* TaC (tantalum carbide) (Fm$\bar{3}$m), manganese diffusion via vacancies, replacing carbon, with a carbon-site vacancy as its partner: RPBE on r2SCAN geometries (remark: the same calculation in r2SCAN missed its lab check) activation energy of diffusion at a fixed vacancy concentration 1.77 eV